DFT results

- monoclinic Sn₈Si₇C (space group Cm), substitutional lead impurity at the tin site (Pb_Sn) (site 2 of 8), 1 in 24: GGA-PBEsol substitution energy 0.71 eV
- LaPt2PdSi2 (space group P-3m1): SG4 (remark: doubtful: it includes the strain energy of another functional's geometry) ΔEf -1.02 eV per atom
- triclinic Bi₄V₂O₁₁ (space group P1̄), substitutional arsenic impurity at the bismuth site (As_Bi) (site 2 of 2), 1 in 8: DD-RSH-CAM theoretical largest energy gap near the Fermi level 4.251 eV, theoretical energy gap between occupied and unoccupied states 4.251 eV
- tetragonal ScRhAu₂ (space group I4/mmm): HSE (remark: doubtful: it includes the strain energy of another functional's geometry) ΔEf -0.73 eV per atom
- L21 Co₂MnGa, substitutional zinc impurity at the manganese site (Zn_Mn), 1 in 8: r²SCAN density of states N(E) averaged over approximately EF ± 0.4 eV 0.770 states/eV per atom, spin polarization near EF -12.79 %, largest on-site spin moment 3.183 μB
- tetragonal Y₂AuCu₄Ga₃ (space group P4̄m2), neutral gallium vacancy (V_Ga) (5-fold site), 30-atom cell: GGA-PBEsol density of states N(E) averaged over approximately EF ± 0.4 eV 0.537 states/eV per atom
- La₂Al₂Se, (112̄0) thin film, about 9 Å thick (on the ordered crystal's own axes), with Y for the outermost La: GGA-PBEsol average nearest-neighbour interatomic distance 2.775 Å, vertical distance between the top and bottom atoms 6.731 Å, distance from a substituent to the closest unsubstituted atom of the slab 2.890 Å
- CaIrO4 (space group P21/c), Pt substituting for Ir, 1 in 4: GGA-PBEsol (remark: doubtful: the cells may be in different spin or electronic states, so their differences needn't come from the stated change) density of states N(E) averaged over approximately EF ± 0.4 eV 0.645 states/eV per atom, spin polarization near EF 0.78 %, cell spin magnetic moment 2.023 μB, largest on-site spin moment 0.379 μB
- orthorhombic Mg₂Si (magnesium silicide) (space group Pnma), (010)-oriented surface, 8.3 Å film: vdW-DF2 work function Φ 3.97 eV
- (100)-oriented orthorhombic CdZnS₂ surface (space group Pna2₁), 10.2 Å film: HISS VBM depth below vacuum 6.95 eV
- orthorhombic BaVS₃ (barium vanadium sulfide) (space group Cmc2₁), (110)-oriented surface, 17.2 Å film: HISS (remark: doubtful) theoretical band gap 0.51 eV
- orthorhombic Rb₄HCl₃ (space group Cmmm), substitutional iodine impurity at the chlorine site (I_Cl) (site 1 of 2), 1 in 12: HSE theoretical largest energy gap near the Fermi level 4.675 eV, theoretical energy gap between occupied and unoccupied states 4.675 eV